Simulation summary

Formula, System, Method, Remark, Bader charge of the attacked Se [e], Bader charge of the leaving Se [e], Bader charge of the molecule's attacking H [e], Bader charge of the transferred H [e]
a-As2Se3, "reaction Se-Se + H2 → Se-H + H-Se of one molecule with one Se-Se bond, at one 2.36 Å bond picked as typical, with the attacked Se bonded to 1 Se and 1 As, and the leaving Se to 1 Se and 1 As at an angle of 97° to the bond, with the molecule beside it, before it reacts", r2SCAN+rVV10, a learned potential made the glass, -0.16, -0.20, -0.05, 0.01